- trigonal TaTi2Ge2C2 [P-3m1, trigonal]: r²SCAN ρ 7.82 g/cc, energy above the convex hull of competing phases 33 meV atom⁻¹, cohesive energy 6.45 eV/atom, DOS(EF) 0.26 per eV per atom